r2SCAN+U run on CuSm2O4 [Cmce] finished: volume per atom = 13 A^3/atom
r2SCAN meta-GGA run on Rb3KB4F16 [P-4m2] finished: volume per atom = 14 A^3/atom
r2SCAN meta-GGA run on MoBaO3 [P63/mmc] finished: volume per atom = 14 A^3/atom
r2SCAN+rVV10 run on Al2BeGe2As4 [C2] finished: E_form = -0.4 eV per atom